Simulation summary

B2GP-PLYP-D3(BJ)//ωB97X-D3(BJ) predicts that the reaction N$_2$F$_2$(g) + e⁻ → NF⁺(g) + NF⁻(g) + e⁻ (parent molecule: difluorodiazene) (remark: not checked against measurements) has a thermochemical threshold energy at 0 K of 15.87 eV.